Simulation summary

At the rVV10 level, InAl3Te4 in P63mc shows a lowest optical phonon at the zone centre (negative if imaginary) of 11.40 cm⁻¹.
According to DFT (LDA), Hf2SiGeO8 in I-4m2, no. 119 has a lowest optical phonon at the zone centre (negative if imaginary) of 95.04 cm⁻¹.
At the DFT-r2SCAN level, SrAuAs in P-6m2, no. 187 (at the lattice parameters of SrAuP) shows a lowest optical phonon at the zone centre (negative if imaginary) of 49.16 cm⁻¹.
According to r2SCAN+rVV10, ZrMoS2Te2 in P3m1, no. 156 has a lowest optical phonon at the zone centre (negative if imaginary) of 23.03 cm⁻¹.
According to r2SCAN+rVV10, Pb3SnS4 in Amm2, no. 38 (ε_biax = +1.6% in the (001) plane, all other strains zero) has a lowest optical phonon at the zone centre (negative if imaginary) of -74.54 cm⁻¹.
At the rVV10 level, Sn3SeS5 in R3, no. 146 shows a lowest optical phonon at the zone centre (negative if imaginary) of 64.46 cm⁻¹.
At the PET-OMat-S (machine-learned potential) level, AlPN2 in P-4m2 shows a lowest optical phonon at the zone centre (negative if imaginary) of -77.95 cm⁻¹.
According to PBEsol+U, ScAuO2 in R-3m has a lowest optical phonon at the zone centre (negative if imaginary) of 105.3 cm⁻¹.